Calculated properties

Co4MnS8 (C2/m) / DFT (r2SCAN) / Curie temperature (Tc) 157 K / magnetic transition temperature (MFA) 184 K / Curie–Weiss θ 184 K / magnon band width 47 meV / spin-wave stiffness 300 meV Å² / exchange stiffness constant 2.0 pJ/m
I-42m Ag2ZnSnS4(001) on C2/c Bi2Se3O10(100) / r2SCAN+rVV10 with HSE06 band edges (remark: this method missed its lab check) / conduction band offset (Ag2ZnSnS4 relative to Bi2Se3O10) -0.09 eV
BaZn (#194) / r2SCAN+rVV10 / ρλ product along the least favorable axis 41.7 ×10⁻¹⁶ Ω m² / degree of transport spin polarisation 14 %
LaTeF (#194) / HSE06+SOC / Seebeck coefficient at zero doping and T = 600 K -393 uV/K
MnFe6Co (#166) / r2SCAN+SOC / orbital moment per Mn atom (M ∥ c) -0.003 μB / local orbital moment on Mn for spin quantisation along the a axis -0.001 μB
ML Bi2Se3 in contact with Pt (110) / r2SCAN+rVV10 with HSE06 band edges (remark: the sheet didn't stay whole; this method failed a lab check: a barrier's change between two contacts, against spectra) / ΦBn -0.657 eV
Sc2TaCo2 (Immm) / r2SCAN+SOC / local orbital moment on Sc for spin quantisation along the a axis -0.006 μB / local orbital moment on Co for spin quantisation along the a axis 0.026 μB / orbital moment per Sc atom (M ∥ c) -0.003 μB / orbital moment per Co atom (M ∥ c) 0.021 μB
La6PtAg5 (#65) / DFT (r2SCAN) / EFG tensor eigenvalue Vzz for Pt 4.24 ×10²¹ V/m² / platinum electric field gradient (EFG) asymmetry parameter 0.83